Calculations on TaMn4Mo5 (P4/mmm, no. 123) with PBEsol (remark: without LO-TO splitting) yield a top optical phonon of 249 cm-1.
Calculations on Hf4CN (I41md, no. 109) with SevenNet-0 (machine-learned potential) (remark: without LO-TO splitting) yield a top optical phonon of 549 cm-1.
Calculations on CaZnAs (C2/m, no. 12) with PBEsol (remark: without LO-TO splitting) yield a top optical phonon of 228 cm-1.
Calculations on W3Si5C8 (P3m1, no. 156) with SevenNet-l3i5 (machine-learned potential) (remark: without LO-TO splitting) yield a top optical phonon of 888 cm-1.